Computed values

r2SCAN meta-GGA predicts that LaBiO3 (C2/m) has an average volume per atom of 18.7 Å3/atom.

r2SCAN meta-GGA predicts that Li8PbBi2ZnO12 (P2) has an average volume per atom of 10.2 Å3/atom.